## orthorhombic silicon carbide (space group Pmm2), H_C center (next to 4 C), 1-in-16 doping, with +2.4% equibiaxial strain parallel to (010)
PBE results
DOS near E_F (about ±0.4 eV): 0.214 states/eV per atom

## tetragonal lutetium nickel borocarbide (space group I4/mmm)
RPBE results
remark: doubtful: the average over energy may be far from the value at the Fermi level itself, and can even change the other way
DOS near E_F (about ±0.4 eV): 0.414 states/eV per atom

## orthorhombic ThIr (space group Cmcm), Zn_Ir center, 1-in-12 replacement
PBEsol results
remark: doubtful: the average over energy may be far from the value at the Fermi level itself, and can even change the other way
DOS near E_F (about ±0.4 eV): 0.620 states/eV per atom

## Al (space group I4/mmm), Ge substituting for Al, 1 in 36
PBEsol results
DOS near E_F (about ±0.4 eV): 0.392 states/eV per atom

## rhombohedral Li₄NiHg₂Sn (space group R3m), Co_Ni center, 1-in-4 replacement
PBEsol results
DOS near E_F (about ±0.4 eV): 0.395 states/eV per atom
spin polarization near the Fermi level: -8.17 %
total spin moment per cell: 0.734 μB
maximum site-projected spin moment: 0.718 μB

## orthorhombic MnFe₂NiB₂ (space group Fmm2), Li_Ni center, 1-in-6 replacement
r2SCAN results
DOS near E_F (about ±0.4 eV): 0.464 states/eV per atom
spin polarization near the Fermi level: -22.27 %
total spin moment per cell: 46.13 μB
maximum site-projected spin moment: 2.911 μB

## orthorhombic CoAuSi₂ (space group Pmn2₁)
PBE results
remark: doubtful: the average over energy may be far from the value at the Fermi level itself, and can even change the other way
DOS near E_F (about ±0.4 eV): 0.359 states/eV per atom

## hexagonal AlCu (space group P-6m2), Li_Cu center, 1-in-18 replacement
PBEsol results
remark: doubtful
DOS near E_F (about ±0.4 eV): 0.231 states/eV per atom

## tetragonal Co₂NiRuSi₈ (space group P4/mmm)
PBEsol results
DOS near E_F (about ±0.4 eV): 0.402 states/eV per atom

## tetragonal Zr₂Fe (space group I4/mcm), neutral v_Fe center, 24-atom simulation cell
r2SCAN+SOC results
DOS near E_F (about ±0.4 eV): 1.031 states/eV per atom

## trigonal Si₃CGe₂ (space group P3m1), Ga_Si center (next to 3 C and 1 Ge), +2.25% biaxial strain in the (0001) plane (indexed on the ordered cell), 8.33% Ga doping
LDA results
DOS near E_F (about ±0.4 eV): 0.123 states/eV per atom

## NbWS₄, ultrathin sheet
PBEsol results
DOS near E_F (about ±0.4 eV): 0.436 states/eV per atom

## GeIn₂Te₄, neutral In_Ge center in a sheet, 28-atom simulation cell
PBEsol results
DOS near E_F (about ±0.4 eV): 0.247 states/eV per atom

## trigonal CoNiCu (space group P3m1)
PBEsol results
DOS near E_F (about ±0.4 eV): 1.058 states/eV per atom
spin polarization near the Fermi level: -61.98 %
maximum site-projected spin moment: 1.612 μB

## AlB2-type yttrium diboride
rSCAN results
DOS near E_F (about ±0.4 eV): 0.284 states/eV per atom

## rhombohedral ferric oxide (space group R-3c)
PBE results
DOS near E_F (about ±0.4 eV): 0.741 states/eV per atom
spin polarization near the Fermi level: -78.69 %
maximum site-projected spin moment: 0.941 μB
experiment: Fe2O3 (α, corundum, R-3c): ordered moment 5 μB (for Fe)

## cubic MgCuSn (space group F-43m), neutral v_Cu center, 24-atom simulation cell
PBEsol results
remark: doubtful
DOS near E_F (about ±0.4 eV): 0.336 states/eV per atom

## rhombohedral Zr₃CN (space group R3c), O_N center, 1-in-6 replacement
PBEsol results
DOS near E_F (about ±0.4 eV): 0.586 states/eV per atom

## monoclinic CoNiSi₄ (space group C2/m)
LDA results
DOS near E_F (about ±0.4 eV): 0.190 states/eV per atom

## ScTaFe2 (space group Fm-3m)
PBE results
remark: doubtful: the average over energy may be far from the value at the Fermi level itself, and can even change the other way
DOS near E_F (about ±0.4 eV): 0.399 states/eV per atom

## rhombohedral Ru₅Ir (space group R32), Cu_Ir center, 1-in-4 replacement
LAK results
DOS near E_F (about ±0.4 eV): 0.840 states/eV per atom

## monoclinic ordered Sn₀.₇₅Si₀.₂₅ (space group Cm)
vdW-DF-C09 results
DOS near E_F (about ±0.4 eV): 0.096 states/eV per atom

## Pt2Si3 (space group P63/mmc)
r2SCAN results
DOS near E_F (about ±0.4 eV): 0.248 states/eV per atom

## rhombohedral Li₂Si (space group R-3m), Zn_Li center (11-fold site), 1-in-16 replacement
PBE+D3 results
DOS near E_F (about ±0.4 eV): 0.186 states/eV per atom